Within r2SCAN+rVV10, V<sub>2</sub>OI<sub>2</sub> in I4/mmm is found to have an atomic volume of 23 Å³/atom.
Within DFT (r2SCAN), La<sub>2</sub>V<sub>2</sub>Ge<sub>3</sub> in Cmcm is found to have an atomic volume of 22 Å³/atom.
Within DFT (r2SCAN), Ca<sub>2</sub>TaWO<sub>6</sub> in P2<sub>1</sub>/c is found to have an atomic volume of 12 Å³/atom.
Cu5MgO8 in P21/c was studied in DFT (r2SCAN), where its atomic volume equals 10 Å³/atom.
Within DFT (r2SCAN), Rb<sub>2</sub>TlInO<sub>4</sub> in I-4 is found to have an atomic volume of 20 Å³/atom.
MgBO<sub>2</sub>F in Pbca was studied in DFT (r2SCAN), where its atomic volume equals 9 Å³/atom.
TiTa4Se2S6 in P63/mmc was studied in r2SCAN+rVV10, where its atomic volume equals 18 Å³/atom.
Within DFT (r2SCAN), BaBiCuF<sub>7</sub> in P1 is found to have an atomic volume of 15 Å³/atom.